At the SCAN level, Ti4SnC2Se in P-6m2 (remark: doubtful: it includes the strain energy of another functional's geometry) shows a ΔHf of -1.03 eV atom⁻¹.
At the HSE06 hybrid DFT level, In4Ga2Sb3As3 in P-4m2 shows a calculated minimum direct energy gap of 0.163 eV.
According to PET-OMat-S (machine-learned potential), Sn2Ge2SeSTe2 in Pm has an atomic volume of 27.9 Å³/atom.
At the DFT-LDA level, C14H14Cl2N2OCd in P-1 (remark: doubtful: it includes the strain energy of another functional's geometry) shows a ΔHf of -0.27 eV atom⁻¹.
According to revM06, SrSbO3 in C2/m has a calculated E_gap of 3.60 eV.
At the PBEsol+DMFT level, CsVAs2Se7 in C2 (with the lattice vectors of CsVAs2S7) shows a largest paramagnetic-state d-shell local moment at long times of 1.124 μB, a largest instantaneous d-electron local moment of 2.062 μB and a quasiparticle mass renormalization of 2.068.
According to PBEsol+DMFT, Mn2Ga5 in P4/mbm has a largest paramagnetic-state d-shell local moment at long times of 1.922 μB and a largest instantaneous d-electron local moment of 2.604 μB.
According to DFT-LDA, AuInS2 in P42/m (remark: doubtful: it relaxed to a cell whose proportions differ from the given one's by over 8%) has a min. optical phonon freq. at Γ (imag. as negative) of 38.35 cm⁻¹.
At the rVV10 level, As3SeS2Cl3 in P1 (P1-type order, 53% pairs of dissimilar atoms) shows a configurational energy (R3 ordering taken as zero) of 10.19 meV/atom.
According to MACE-MPA-0 (machine-learned potential), CrV2CN2 in Fmmm (biaxial ε∥ = -1%, (001) plane) has an atomic volume of 8.4 Å³/atom.
According to r²SCAN+SOC, ScRh4Al3 in R-3m has a density of electronic states g(E) within roughly 0.2 eV on either side of the Fermi level of 0.246 states/eV per atom.
According to WC, Ag7Ni2 in I4/mmm (started as I4/mmm) has a density of electronic states g(E) within roughly 0.2 eV on either side of the Fermi level of 0.603 states/eV per atom.